Computed values

SevenNet-l3i5 (machine-learned potential) predicts that Al<sub>2</sub>YLaO<sub>6</sub> (space group P4/mmm) (under uniaxial strain of -0.8% in the [001] direction) has a lowest zone-center optical phonon frequency (negative if imaginary) of -157.7 cm-1. GGA-PBE predicts that TiLaAsO<sub>6</sub> (space group P312) (cell parameters taken from LaTiSbO<sub>6</sub>) has a low-frequency dielectric constant of 35.8. GGA-PBE predicts that Ta$_{4}$Co$_{6}$RhCu (space group Cm, monoclinic) (at a pressure of 4.5 GPa) has a mean density of states in a window of roughly ±0.4 eV centred on E<sub>F</sub> of 1.254 states/eV per atom, a spin polarization ratio near the Fermi energy of -7.59 % and a maximum atom-resolved spin moment of 0.841 μB. rev-vdW-DF2 predicts that Nb2VRe (space group P2/m) (+2% uniaxial strain along [010], other dimensions held) has a mean density of states in a window of roughly ±0.2 eV centred on E<sub>F</sub> of 0.783 states/eV per atom and an average v<sub>F</sub> of 4.855 10⁵ m/s. PW91 gives SnGe<sub>2</sub>O<sub>6</sub> (space group C2) (under biaxial strain of +1.2% in the (001) plane) a computed direct band gap of 2.833 eV. GGA-PBE gives TiZrO<sub>4</sub> (space group Cmmm) (under biaxial strain of +2% in the (001) plane) (remark: doubtful) an electron band mass of 0.91 m_0. LDA gives B2 CoAl (space group Pm-3m) (remark: doubtful: it includes the strain energy of another functional's geometry) an E − E(R-3m ordering) of -381.8 meV/atom. r2SCAN+SOC gives TaZr (space group Cmmm) a volume per atom of 20.1 A^3/atom. MACE-MPA-0 (machine-learned potential) gives Cd<sub>4</sub>MgTe<sub>5</sub> (space group Imm2) a volume per atom of 36.4 A^3/atom. PET-OMat-S (machine-learned potential) predicts that NbTa<sub>2</sub>P<sub>3</sub> (space group P-3m1) has a volume per atom of 16.3 A^3/atom. LDA predicts that ZnCdSi (space group P-6m2) (at 12 GPa) has a computed bandgap of 0.00 eV. GGA-PBEsol gives epsilon-FeSi (space group P213) (+1% biaxial strain in the (111) plane) a volume per atom of 11.0 A^3/atom. GGA-PBEsol gives PbSnO3 (space group P4mm) an electron band mass of 0.25 m_0. GGA-PBEsol predicts that CaLaAlO4 (space group I4mm) has a harmonic mean of the directional hole effective masses of 1.410 m_0, a VRH shear modulus G of 91.53 GPa, an E<sub>Hill</sub> of 232.3 GPa, a stiffness matrix element C11 of 281.2 GPa and a stiffness matrix element C12 of 93.73 GPa. vdW-DF2 predicts that Cd<sub>5</sub>LiO<sub>3</sub>F<sub>5</sub> (space group R3m) has a volume per atom of 16.4 A^3/atom. GGA-PBEsol predicts that zincblende AlAs has a VRH shear modulus G of 39.21 GPa, an E<sub>Hill</sub> of 99.62 GPa, a stiffness matrix element C11 of 107.7 GPa, a stiffness matrix element C12 of 54.54 GPa and a stiffness matrix element C44 of 50.89 GPa. When it is measured, the shear modulus is 44 GPa, the Young's modulus is 116 GPa, the C11 is 119.3 GPa (zinc blende, 300 K), the C12 is 57.2 GPa (zinc blende, 300 K) and the C44 is 59.5 GPa (zinc blende, 300 K).